Formula  Symmetry  Case  Method  Remark  Result
pseudomorphic Pb on a WS2 monolayer  -  θ = 3 ML  r2SCAN+rVV10  -  workfunction 4.05 eV; shortest interfacial bond length to substrate S 3.70 Å; Bader partial charge per atom in the first layer 0.06 e; size of the outermost atomic layer's Hirshfeld spin moment, per atom 0.00 μB
AlMo3  Pm-3n, cubic  free-standing (100) slab, 0.93 nm thick,, 7-layer slab, Al/Mo-terminated on both sides  RPBE on rescaled r2SCAN geometries  this method missed its lab check on elements' work functions  WF 4.52 eV
Al(111) slab, initially bare, with N surface coverage of 3.6 atoms per square nanometre  -  periodic surface cell, 0.83 nm² in area  rev-vdW-DF2//r2SCAN+rVV10  a rebuilt layer, which a real surface needn't reach; r2SCAN+rVV10 missed its lab check on level shifts  work function (WF) 4.44 eV; modification-induced work function change, ΔΦ 0.20 eV
an adlayer of CO on Co/Si-terminated CoSi2(110)  -  1.21 nm² cell  rev-vdW-DF2  -  work function for an areal density of 0.8 adsorbates per nm² 5.25 eV; mean net charge per adsorbate from Bader analysis, coverage 0.8 per nm² -0.22 e; work function for an areal density of 3.3 adsorbates per nm² 5.62 eV; mean net charge per adsorbate from Bader analysis, coverage 3.3 per nm² -0.21 e; work function for an areal density of 4.9 adsorbates per nm² 5.82 eV; mean net charge per adsorbate from Bader analysis, coverage 4.9 per nm² -0.21 e
an adlayer of NH3 on Ir(111)  -  1.03 nm² cell  rev-vdW-DF2  -  work function for an areal density of 7.8 adsorbates per nm² 2.35 eV; mean net charge per adsorbate from Bader analysis, coverage 7.8 per nm² 0.02 e
AlRu  Pm-3m, cubic  unsupported Ø 0.44 nm nanowire with [111] axial orientation, made, 6 atoms/cell, cell formula Al3Ru3  r²SCAN  this method missed its lab check on elements' work functions; magnetic here, unlike the bulk, perhaps spuriously  WF 4.67 eV
adlayer of iPr-amd on Co/Si-terminated CoSi(100)  -  1.56 nm² cell, iPr-amd: N,N'-diisopropylacetamidinate  rev-vdW-DF2  -  work function for an areal density of 0.6 adsorbates per nm² 3.95 eV; mean net charge per adsorbate from Bader analysis, coverage 0.6 per nm² -0.67 e; work function for an areal density of 1.3 adsorbates per nm² 3.44 eV; mean net charge per adsorbate from Bader analysis, coverage 1.3 per nm² -0.70 e; work function for an areal density of 1.9 adsorbates per nm² 3.09 eV; mean net charge per adsorbate from Bader analysis, coverage 1.9 per nm² -0.73 e
clean (100) surface of cubic TaN after uptake of 20.8 Cl atoms/nm²  -  periodic surface cell, 0.77 nm² in area  r2SCAN+rVV10  a rebuilt layer, which a real surface needn't reach; r2SCAN+rVV10's magnetism here may be an artefact; the slab may be too thin; the starting surface has a lower form  work function (WF) 5.95 eV; modification-induced work function change, ΔΦ 2.83 eV
Cu(111) slab, initially bare, with Cl surface coverage of 9.1 atoms per square nanometre  -  periodic surface cell, 0.66 nm² in area  RPBE//r2SCAN+rVV10  r2SCAN+rVV10 missed its lab check on level shifts  work function (WF) 5.66 eV; modification-induced work function change, ΔΦ 1.00 eV
surface-bound PF3 on the mixed Al/Ir-terminated (110) plane of IrAl  -  slab area 1.02 × 10⁻¹⁴ cm² per cell  rev-vdW-DF2  a forced packing, past saturation  work function for an areal density of 6.8 adsorbates per nm² 4.97 eV; mean net charge per adsorbate from Bader analysis, coverage 6.8 per nm² -0.01 e; work function for an areal density of 7.8 adsorbates per nm² 5.04 eV; mean net charge per adsorbate from Bader analysis, coverage 7.8 per nm² -0.11 e
an adlayer of AlF on Al-terminated Al3Ta(110)  -  1.4 nm² cell  rev-vdW-DF2  at best metastable in rev-vdW-DF2; lies above a mixture of thinner and denser layers in rev-vdW-DF2  work function for an areal density of 6.5 adsorbates per nm² 4.58 eV
one Zn atom on free-standing graphene with a 555-777 divacancy  -  adatom binding site, substrate supercell of 70 atoms  r2SCAN+rVV10  -  work function on the adatom side of the sheet 4.85 eV
pseudomorphic Ag/Zr(0001)  -  1-monolayer film  r2SCAN+rVV10  the slab's magnetism may be an artefact  workfunction 3.52 eV; shortest interfacial bond length to substrate Zr 2.94 Å; size of the outermost atomic layer's Hirshfeld spin moment, per atom 0.00 μB; surface-layer d-band centre with respect to the Fermi level -4.66 eV
an adlayer of N(CH3)2 on Mo/N-terminated β-Mo2N(001)  -  1.08 nm² cell  rev-vdW-DF2  -  work function for an areal density of 3.7 adsorbates per nm² 3.22 eV; mean net charge per adsorbate from Bader analysis, coverage 3.7 per nm² -0.52 e; work function for an areal density of 4.6 adsorbates per nm² 3.14 eV; mean net charge per adsorbate from Bader analysis, coverage 4.6 per nm² -0.50 e; work function for an areal density of 5.6 adsorbates per nm² 2.96 eV; mean net charge per adsorbate from Bader analysis, coverage 5.6 per nm² -0.52 e
pseudomorphic Zn/Al(111)  -  1-monolayer film  r2SCAN+rVV10  -  workfunction 4.40 eV; shortest interfacial bond length to substrate Al 2.77 Å; size of the outermost atomic layer's Hirshfeld spin moment, per atom 0.00 μB
Ta  Im-3m, cubic  unsupported Ø 1.33 nm nanowire with [110] axial orientation, made, 36 atoms per unit cell  RPBE on rescaled r2SCAN geometries  this method missed its lab check on elements' work functions  WF 3.66 eV
an adlayer of (CH3)3CN on Si-terminated NbSi2(10-12)  -  1.53 nm² cell  rev-vdW-DF2  the surface itself rearranges; may be far too high, as forms that rebuild the surface were set aside  work function for an areal density of 4.6 adsorbates per nm² 3.60 eV; mean net charge per adsorbate from Bader analysis, coverage 4.6 per nm² -1.32 e
overlayer of O atoms on HfSi(210) (Si termination, b < c < a)  -  slab area 1.07 × 10⁻¹⁴ cm² per cell  rev-vdW-DF2  -  work function for an areal density of 13.1 adsorbates per nm² 5.75 eV; mean net charge per adsorbate from Bader analysis, coverage 13.1 per nm² -1.43 e; work function for an areal density of 15.0 adsorbates per nm² 5.82 eV; mean net charge per adsorbate from Bader analysis, coverage 15.0 per nm² -1.44 e
Si-covered W(110) surface (atomic Si adlayer)  -  slab area 1.14 × 10⁻¹⁴ cm² per cell  rev-vdW-DF2  lies above a mixture of thinner and denser layers in rev-vdW-DF2  work function for an areal density of 7.9 adsorbates per nm² 5.11 eV; mean net charge per adsorbate from Bader analysis, coverage 7.9 per nm² -0.16 e
an adlayer of (CH3)3CN on Si-terminated tetragonal WSi2(112)  -  1.66 nm² cell  rev-vdW-DF2  lies above a mixture of thinner and denser layers in rev-vdW-DF2  work function for an areal density of 3.0 adsorbates per nm² 3.27 eV; mean net charge per adsorbate from Bader analysis, coverage 3.0 per nm² -1.42 e
single Ru atom on freestanding pristine graphene  -  adatom binding site, substrate supercell of 72 atoms  r2SCAN+rVV10  -  work function on the adatom side of the sheet 3.82 eV
Nb  Im-3m, cubic  free-standing (100) slab, 1.83 nm thick,, 11 monolayers  PBEsol on rescaled r2SCAN geometries  this method missed its lab check on elements' work functions  WF 3.64 eV
one Pd atom on free-standing graphene with a 555-777 divacancy  -  adatom binding site, substrate supercell of 70 atoms  r2SCAN+rVV10  -  work function on the adatom side of the sheet 4.29 eV
pseudomorphic W on a MoS2 monolayer  -  θ = 2 ML  r2SCAN+rVV10  -  workfunction 4.06 eV; shortest interfacial bond length to substrate S 2.52 Å; Bader partial charge per atom in the first layer 0.24 e; size of the outermost atomic layer's Hirshfeld spin moment, per atom 0.00 μB; surface-layer d-band centre with respect to the Fermi level 0.27 eV
single W atom on free-standing monolayer 1H-TaS2 with a single Ta vacancy  -  adatom binding site, substrate supercell of 47 atoms  rev-vdW-DF2  -  work function on the adatom side of the sheet 6.09 eV
an adlayer of atomic Ni on Ni(111)  -  0.85 nm² cell  rev-vdW-DF2  -  work function for an areal density of 1.2 adsorbates per nm² 4.88 eV; mean net charge per adsorbate from Bader analysis, coverage 1.2 per nm² 0.08 e; work function for an areal density of 18.9 adsorbates per nm² 5.32 eV; mean net charge per adsorbate from Bader analysis, coverage 18.9 per nm² -0.02 e
P-covered Rh(111) surface (atomic P adlayer)  -  slab area 1.01 × 10⁻¹⁴ cm² per cell  rev-vdW-DF2  the surface itself rearranges; lies above a mixture of thinner and denser layers in rev-vdW-DF2  work function for an areal density of 17.9 adsorbates per nm² 4.93 eV; mean net charge per adsorbate from Bader analysis, coverage 17.9 per nm² 0.06 e
Nb grown pseudomorphically on the clean TiN(100) surface  -  1-monolayer film  r2SCAN+rVV10  -  workfunction 4.52 eV; shortest interfacial bond length to substrate N 2.08 Å; Bader partial charge per atom in the first layer 0.20 e; size of the outermost atomic layer's Hirshfeld spin moment, per atom 0.00 μB; surface-layer d-band centre with respect to the Fermi level 0.66 eV
adlayer of TiCp on N/Ti-terminated TiN(100)  -  slab area 1.07 × 10⁻¹⁴ cm² per cell  rev-vdW-DF2  lies above a mixture of thinner and denser layers in rev-vdW-DF2  work function for an areal density of 1.9 adsorbates per nm² 3.37 eV; mean net charge per adsorbate from Bader analysis, coverage 1.9 per nm² 0.30 e
NH2 adsorbate layer on Si-terminated IrSi(011), indexed with b < a < c  -  slab area 1.57 × 10⁻¹⁴ cm² per cell  rev-vdW-DF2  the surface itself rearranges; may be far too high, as forms that rebuild the surface were set aside  work function for an areal density of 14.6 adsorbates per nm² 2.58 eV; mean net charge per adsorbate from Bader analysis, coverage 14.6 per nm² -0.62 e
AlNi  Pm-3m, cubic  unsupported Ø 0.61 nm nanowire with [110] axial orientation, made, 10 atoms/cell, cell formula Al5Ni5  r²SCAN  this method missed its lab check on elements' work functions; magnetic here, unlike the bulk, perhaps spuriously  WF 4.30 eV
single Y atom on free-standing monolayer 1H-TaS2 with a single Ta vacancy  -  adatom binding site, substrate supercell of 47 atoms  rev-vdW-DF2  -  work function on the adatom side of the sheet 4.88 eV